Computed values

| Formula | Method | Remark | Base-10 logarithm of the forward reaction rate constant in s⁻¹ at 200 °C | Base-10 logarithm of the forward reaction rate constant in s⁻¹ at 300 °C | Base-10 logarithm of the forward reaction rate constant in s⁻¹ at 400 °C | log10 of the backward rate constant in site⁻¹ s⁻¹ at 300 °C and unit coverages |
|---|---|---|---|---|---|---|
| CCF2* → CCF* + F* on Ir(100) | harmonic transition-state theory on optB88-vdW//rev-vdW-DF2 | the same calculation in rev-vdW-DF2 missed its lab check on barriers | 6.4 | 7.5 | 8.3 | 4.2 |